First-principles data

a free-standing (-111) film of 5 cation layers cut from monoclinic (P21/c) Hf0.5Zr0.5O2, Hf and Zr in alternate planes, with 4 × (O added as a peroxide) on each face per 44 Å² cell | LDA on r²SCAN+rVV10 geometries (remark: not checked against measurements) | specific surface energy (mean of both faces, relative to the crystal and free O2 at 0 K) 1.62 J/m2 | formation energy relative to monoclinic P21/c bulk and gas-phase O2 at 0 K 443.3 meV per cation | energy change on O2 uptake by the bare film to form peroxide, per oxygen atom added (negative if favored) 0.188 eV | magnitude of the vacuum-level step across the film 0.01 eV